DFT-HSE06 predicts that Au on the Mg site (AuMg) (8-fold site) in hexagonal Mg5Zn3 (#193) (1 in every 20 substituted) has a DOS within ~0.4 eV of E_F of 0.281 states/eV per atom.